crystal & space group & case & theory & remark & result \\
\hline
ZrHfO4 & Pc & (Al_Zr + C_O) complex, polar orthorhombic polymorph, (001) planes occupied alternately by hafnium and zirconium, defect of net charge +3 at the oxygen position 2.04 to 2.16 Å from 2 Zr and 2.13 Å from 1 Hf & r2SCAN & such values missed their lab check, which had only other elements & initial-state ΔBE(Hf 4f) vs. defect-free crystal (single atom at r = 3.4 Å from defect center) 0.63 eV; initial-state ΔBE(Hf 4f) vs. defect-free crystal (single atom at r = 3.5 Å from defect center) 0.46 eV; initial-state ΔBE(Zr 3d) vs. defect-free crystal (single atom at r = 3.6 Å from defect center) 0.40 eV; initial-state ΔBE(Hf 4f) vs. defect-free crystal (single atom at r = 3.6 Å from defect center) 0.72 eV; initial-state ΔBE(Hf 4f) vs. defect-free crystal (single atom at r = 3.7 Å from defect center) 0.73 eV \\
monoclinic HfO2 & - & Ru_Hf, in the q = -2 charge state & r2SCAN & such values missed their lab check, which had only other elements; the frozen core may make Hf's shifts 10 to 20% too large & initial-state ΔBE(Hf 4f) vs. defect-free crystal (single atom at r = 3.8 Å from defect center) -0.54 eV; initial-state ΔBE(Hf 4f) vs. defect-free crystal (single atom at r = 3.9 Å from defect center) -0.59 eV \\